Calculated properties

NpRh₂Ge₂ [I4/mmm], under biaxial strain of +1% in the (110) plane by HSE06 => net magnetic moment 0.85 μB per atom
Fe₃CoNi₁₂ [P4/mmm] by r2SCAN+rVV10 => net magnetic moment 1.26 μB per atom